1. Hf₂NiPt in Amm2: WC DOS near E_F (about ±0.2 eV) 0.588 states/eV per atom, mean carrier speed at the Fermi energy 3.604 10⁵ m/s
2. C₃MoN₃Nb₅ in P3m1: LDA average volume per atom 10.4 Å³/atom
3. LuMo5 in P4/mmm, -1% uniaxial strain along [100]: HSE12+SOC computed energy band gap 0.00 eV
4. Mo₂TaVW₄ in P4̄m2: PBEsol electron-phonon resistivity at 300 K 4.7 μΩ·cm
5. Pb2MgSnTe4 in R3m: mBJ computed minimum direct band gap 0.981 eV
6. BiCaNa in F4̄3m: HSE06 computed energy band gap 1.57 eV
7. PdV₈ in I4/mmm, at 1.5 GPa: MEAM (force field) average volume per atom 13.9 Å³/atom
8. Ba₃MgO₄ in Pmmm: r²SCAN+D4 (remark: doubtful) m_e* 0.62 m_e